DFT results

compound & space group & case & functional & remark & result \\
\hline
chalcopyrite CdSnAs₂ & - & (001) slab & r²SCAN+rVV10 & - & surface energy γ 0.75 J/m2 \\
hexagonal TaNb₃Te₈ & P6̄m2, hexagonal & - & r²SCAN+rVV10 & the magnetic order is undecided & net magnetization 0.01 Bohr magnetons per atom \\
monoclinic Cs₃BP₂ & C2/c, monoclinic & (111̄) slab & band alignment (HSE06, as a correction to r²SCAN+rVV10) & about 0.7 eV more on a face of like energy & HSE06 driving force for photocatalytic H₂ evolution at pH 7 3.48 eV \\
tetragonal La₂ReO₅ & I4/m, tetragonal & - & r²SCAN+rVV10 & - & calculated energy band gap 1.28 eV \\
SrNi2Ge & P63/mmc & - & r²SCAN+rVV10 & - & heat of formation -0.41 eV/atom \\
orthorhombic Sr₂ScGaO₅ & Ima2, orthorhombic & - & HSE & - & net magnetization 0.00 Bohr magnetons per atom \\
hexagonal CaPt₅ & P6/mmm, hexagonal & - & r²SCAN & - & shear modulus μ 78 GPa; Young's modulus (Y) 206 GPa \\
trigonal LaPtSbO₆ & P312, trigonal & - & r²SCAN & - & mass density 7.30 g/cc; signed distance to the hull of all other phases (positive above) -30 meV per atom; E_coh 5.20 eV/atom \\